Calculated properties

Co2Se3S12 (R3, #146) by DFT-PBE => net moment 0.00 μB per atom
La2Ir9Pb3B4 (P6/mmm) by DFT-r2SCAN => net moment 0.00 μB per atom
HS2O3Cl3 (P1) by r2SCAN+D4 => net moment 0.00 μB per atom
YNiAl2Si (I4/mmm, #139) by DFT-PBE => net moment 0.00 μB per atom
orthorhombic perovskite BaCeO3 (Pnma, #62) by DFT-r2SCAN => net moment 0.00 μB per atom
RbBa2I5 (Cmcm, #63) by DFT-PBE => net moment 0.00 μB per atom
A-site-ordered BaNdMn2O6 by DFT-r2SCAN (remark: 4f moments left out) => net moment 0.70 μB per atom
NbMo3Mn3 (P-6m2, #187) by r2SCAN+rVV10 => net moment 0.00 μB per atom
Tl2TeBr2Cl4 (I4/m) by r2SCAN+rVV10 => net moment 0.00 μB per atom
NaCuSe (F-43m, #216) by DFT-r2SCAN => net moment 0.00 μB per atom
PbFeF6 (R-3, #148) by r2SCAN+U => net moment 0.51 μB per atom
Lu2MoO6 (I-42m, #121) by DFT-r2SCAN => net moment 0.00 μB per atom
CaMgGe2O6 (C2/c) by DFT-r2SCAN => net moment 0.00 μB per atom
LiFeAs (P4/nmm) by r2SCAN+rVV10 => net moment 0.00 μB per atom
K4Na5Rh2O9 (P-1, #2) by DFT-r2SCAN => net moment 0.00 μB per atom
Cs3SbSe4 (I-43m, #217) by r2SCAN+rVV10 => net moment 0.00 μB per atom
Co2PdNb4Se12 (C2/m, #12) by r2SCAN+rVV10 => net moment 0.00 μB per atom
TlLu2S2I3 (Imm2, #44) by DFT-PBE => net moment 0.00 μB per atom
Ca4FeO5 (Cm, #8) by r2SCAN+U => net moment 0.00 μB per atom
BaLaTe2 (P63/mmc, #194) by DFT-PBE => net moment 0.00 μB per atom
CaAc2Te2F4 (P-3m1, #164) by DFT-HSE06 => net moment 0.00 μB per atom
NaHgF4 (I-4m2, #119) by DFT-HSE06 => net moment 0.00 μB per atom
AgRe2O8 (P-1, #2) by DFT-r2SCAN (remark: the magnetic order is undecided) => net moment 0.09 μB per atom
LiSb(BO3)2 (R-3c, #167) by DFT-r2SCAN => net moment 0.00 μB per atom
K3MgCo2F9 (P4/mmm) by r2SCAN+U => net moment 0.00 μB per atom
Na2Mn3Cl8 (R-3m, #166) by r2SCAN+U+rVV10 (remark: the magnetic order is undecided) => net moment 0.00 μB per atom
NaLiBe2As2 (P4/nmm, #129) by DFT-r2SCAN => net moment 0.00 μB per atom
Ce2Os6B (Fm-3m, #225) by DFT-r2SCAN => net moment 0.00 μB per atom
Rb2HfO3 (P63/mcm, #193) by DFT-PBE => net moment 0.00 μB per atom
K2Na2PdH4 (Cmcm, #63) by r2SCAN+rVV10 => net moment 0.00 μB per atom
CoTeO3 (Pnma) by r2SCAN+U => net moment 0.00 μB per atom
ThMoPd6 (P63/mmc, #194) by DFT-r2SCAN => net moment 0.32 μB per atom